Calculated properties

## gaseous Sb2⁻, doublet, anion of: diantimony
ωB97X-D3(BJ) results
d(Sb–Sb): 2.500 Å